{"formula": "15R-SiC", "sg": "R3m", "case": "neutral C vacancy (site 1 of 5), 40-atom cell", "xc": "LDA", "average outward displacement of the defect's nearest neighbors [Å]": 0.009, "largest atomic shift in the host crystal [Å]": 0.097}
{"formula": "K3BaSe2Cl", "sg": "P4/mmm", "case": "Te substituting for Cl, 1 in 4", "xc": "r2SCAN", "unit-cell edge length a [Å]": 6.555, "unit-cell edge length c [Å]": 6.556, "average bond length at the dopant site (6 nearest neighbors) [Å]": 3.346, "relative change in volume per atom [%]": 2.468}
{"formula": "rhombohedral Fe3Co3O8 (iron cobalt oxide)", "sg": "R-3m, rhombohedral", "case": "neutral Fe antisite on the Co site (6-fold site), 28-atom supercell", "xc": "PBEsol", "average outward displacement of the defect's nearest neighbors [Å]": 0.010, "largest atomic shift in the host crystal [Å]": 0.028}
{"formula": "cubic intermetallic MnFeNi6", "sg": "Fm-3m, cubic", "xc": "PBEsol", "near-Fermi-level density of states (DOS, window half-width ≈ 0.4 eV) [states/eV per atom]": 0.828, "spin polarization near EF [%]": -26.23, "maximum atom-resolved spin moment [μB]": 3.086}
{"formula": "monoclinic CuZnS4 (copper zinc sulfide)", "sg": "P21/c, monoclinic", "xc": "PET-OMat-S (machine-learned potential)", "bulk modulus B0 [GPa]": 70}
{"formula": "cubic palladium ditelluride", "sg": "Pa-3, cubic", "xc": "rev-vdW-DF2", "unit-cell edge length a [Å]": 6.639}
{"formula": "1T-tantalum disulfide", "case": "Cl-on-S substitution, site fraction 1/18", "xc": "PBE+D3(BJ)", "unit-cell edge length a [Å]": 3.341, "unit-cell edge length c [Å]": 5.802, "average bond length at the dopant site (3 nearest neighbors) [Å]": 2.621, "relative change in volume per atom [%]": 1.248}
{"formula": "monoclinic TaMoS4 (tantalum molybdenum sulfide)", "sg": "Pm, monoclinic", "xc": "PBE+D3(BJ)", "unit-cell edge length a [Å]": 5.610, "b-axis length [Å]": 3.234, "unit-cell edge length c [Å]": 6.170, "density [g/cc]": 6.314, "average distance from each atom to its closest neighbor [Å]": 2.422, "mean interatomic distance between molybdenum and its 6 nearest neighbouring atoms [Å]": 2.418}
{"formula": "monoclinic hafnia (001) surface", "case": "5.2 Å thick film", "xc": "PBE", "remark": "doubtful: the cells may differ in a second way, such as a distortion that only some of them made, so their differences needn't come from the stated change", "conduction band minimum below the vacuum level [eV]": 2.65, "lab value": "HfO2 (phase not stated): electron affinity = 2.5 eV"}
{"formula": "LiAgCl2", "sg": "R-3m", "xc": "PET-MAD-S 1.6 (machine-learned potential)", "mean atomic volume [Å^3/atom]": 19.3}
{"formula": "tetragonal SnSiO4 (100) surface", "sg": "P-421m, tetragonal", "case": "8.9 Å thick film", "xc": "PBE+D3", "remark": "doubtful: it includes the strain energy of another functional's geometry", "E_surf [J/m2]": 1.14}
{"formula": "orthorhombic NiNb2S5 (nickel niobium sulfide)", "sg": "Cmcm, orthorhombic", "case": "nanosheet, 2 ML", "xc": "PBE+D3(BJ)", "average distance from each atom to its closest neighbor [Å]": 2.336, "vertical distance between the top and bottom atoms [Å]": 10.02, "average spacing between neighboring layers [Å]": 5.981}
{"formula": "tetragonal HfZr2TiO8 (hafnium zirconium titanium oxide)", "sg": "I-4, tetragonal", "case": "neutral Ti vacancy defect, 48-atom supercell, referenced to the pure elements", "xc": "RPBE", "remark": "doubtful: it includes the strain energy of another functional's geometry", "formation energy [eV]": 14.41}
{"formula": "monoclinic H2MnO2", "sg": "C2/m, monoclinic", "case": "Co-on-Mn substitution, site fraction 1/6", "xc": "rev-vdW-DF2", "unit-cell edge length a [Å]": 5.692, "b-axis length [Å]": 3.281, "unit-cell edge length c [Å]": 4.601, "average bond length at the dopant site (6 nearest neighbors) [Å]": 2.134, "relative change in volume per atom [%]": -2.113}
{"formula": "orthorhombic Ti4CN (100) surface", "sg": "Cmmm, orthorhombic", "case": "3.5 Å thick film", "xc": "PBE", "workfunction [eV]": 3.78}
{"formula": "monoclinic Al2Ga2GeO8 (001) surface", "sg": "C2/m, monoclinic", "case": "22.9 Å thick film", "xc": "LDA", "conduction band minimum below the vacuum level [eV]": 5.65}
{"formula": "C54 titanium disilicide (010) surface", "case": "10.2 Å thick film", "xc": "PBEsol", "near-Fermi-level density of states (DOS, window half-width ≈ 0.2 eV) [states/eV per atom]": 0.566}
{"formula": "LiY3S3Te2", "sg": "P-62m", "xc": "SCAN", "mean atomic volume [Å^3/atom]": 38.5}
{"formula": "rutile germania", "sg": "P42/mnm, tetragonal", "case": "neutral O vacancy defect, 48-atom supercell, O-rich conditions", "xc": "r2SCAN", "formation energy [eV]": 5.07}
{"formula": "1T-TiSe2", "sg": "P-3m1", "case": "La substituting for Ti, 1 in 9", "xc": "LDA", "remark": "doubtful: it includes the strain energy of another functional's geometry", "substitutional energy [eV]": 0.52}
{"formula": "monoclinic InGa2N3 (indium gallium nitride)", "sg": "Cm, monoclinic", "case": "neutral Ga vacancy defect (site 1 of 4), 24-atom supercell", "xc": "PBEsol", "total magnetic moment per cell [μB]": 2.959, "maximum atom-resolved spin moment [μB]": 0.542}
{"formula": "HfGeSn4N8", "sg": "Pm", "xc": "r2SCAN", "electron band mass [m0]": 0.19}
{"formula": "rhombohedral bismuth(III) selenide", "sg": "R-3m, rhombohedral", "case": "nanosheet, 2 ML", "xc": "r²SCAN+D3(BJ)", "E_vac − E_VBM [eV]": 5.78}
{"formula": "zincblende scandium nitride", "case": "S-on-N substitution, site fraction 1/16", "xc": "PBE", "calculated widest band gap in the vicinity of the Fermi level [eV]": 1.990, "calculated occupied-unoccupied gap [eV]": 0.000, "lab value": "undoped ScN (Fm-3m): band gap = 0.9 eV"}